DFT results

PBEsol on HSE06 geometries run on hafnium(IV) oxide in #29, Hf-site Ta (TaHf), charge 0, spin 1/2, about C1 symmetry, nucleus: O with 1 Ta at 2.02 Å and 2 Hf at 2.13 to 2.15 Å, 2.02 Å from the atom with the most spin (remark: the electron may be partly the host's own) finished: ¹⁷O isotropic hyperfine coupling constant = 4.25 MHz, axial component of the ¹⁷O hyperfine tensor, (A∥ − A_iso)/2 = -2.13 MHz, ¹⁷O nuclear quadrupole coupling e²Qq/h = 2.15 MHz, atomic spin population (Voronoi partitioning) = 0.036 electrons
r²SCAN on HSE06 geometries run on monoclinic ZrO2 in P21/c, Cl on O's site next to a vacancy of O, charge 0, spin 1/2, on the O site with 3 Zr at a mean 2.09 Å and the O site with 3 Zr at a mean 2.09 Å, about C1 symmetry, nucleus: O with 4 Zr at 2.11 to 2.29 Å, 2.11 Å from the atom with the most spin (remark: in a test radical the isotropic part was over 25% off the all-electron value) finished: ¹⁷O isotropic hyperfine coupling constant = -4.79 MHz, axial component of the ¹⁷O hyperfine tensor, (A∥ − A_iso)/2 = -6.60 MHz
DD-PBE0 on HSE06 geometries run on hafnium zirconate in #7, complex formed by Zr-site Al and Hf-site W (AlZr–WHf), polar orthorhombic phase, Hf and Zr in alternate (001) planes, charge -2, spin 3/2, about C1 symmetry, nucleus: O with 1 Hf at 2.03 Å and 2 Zr at 2.03 to 2.14 Å, 2.89 Å from the atom with the most spin finished: ¹⁷O isotropic hyperfine coupling constant = -7.12 MHz, axial component of the ¹⁷O hyperfine tensor, (A∥ − A_iso)/2 = -0.82 MHz, atomic spin population (Voronoi partitioning) = 0.031 electrons
r²SCAN on HSE06 geometries run on α-Al2O3 in R-3c, La on Al's site next to Zr on Al's site, charge -1, spin 1, about C1 symmetry, nucleus: O with 2 Al at 1.72 to 1.80 Å, 1 Zr at 2.13 Å and 1 La at 2.16 Å, 2.13 Å from the atom with the most spin (remark: in a test radical the isotropic part was over 25% off the all-electron value) finished: ¹⁷O isotropic hyperfine coupling constant = -0.30 MHz, axial component of the ¹⁷O hyperfine tensor, (A∥ − A_iso)/2 = 1.27 MHz
DFT-HSE06 run on beta-gallium sesquioxide in #12, complex formed by Ga-site Be and an O vacancy (BeGa–VO), charge 0, spin 1/2, on the Ga site with 4 O at a mean 1.84 Å and the O site with 3 Ga at a mean 1.91 Å, about Cs symmetry, nucleus: O with 3 Ga at 1.83 to 1.93 Å, 1.93 Å from the atom with the most spin, mean of 2 alike (remark: this charge is never the stable one) finished: ¹⁷O isotropic hyperfine coupling constant = -57.7 MHz, axial component of the ¹⁷O hyperfine tensor, (A∥ − A_iso)/2 = -3.36 MHz, ¹⁷O nuclear quadrupole coupling e²Qq/h = 6.85 MHz, quadrupolar asymmetry parameter ηQ = 0.15, atomic spin population (Voronoi partitioning) = 0.033 electrons, local s-channel spin population (PAW-sphere projection) = 0.006 electrons